DFT results

ωB97X-D3(BJ) predicts that gaseous Hf(NEtMe)3⁺ (singlet, rearranged, cation of: tris(ethylmethylamido)hafnium) has a ZPE of 9.065 eV.